Calculated properties

With PBEsol, we obtain for In2BrCl (Pmmn, #59) (superlattice period 4 + 4) a mean separation ⟨d⟩ between chlorine and its 6 closest neighbors of 3.154 Å.